Calculated properties

Fe3O2F5 (No. 9); r²SCAN+U; energy of formation -2.30 eV per atom
Bi2InO4Cl (No. 123); r2SCAN; energy of formation -1.52 eV per atom
Pt4Sn6Sb3Te3 (No. 146); r2SCAN; energy of formation -0.42 eV per atom
CsTaS3 (No. 19); r²SCAN+rVV10; energy of formation -1.37 eV per atom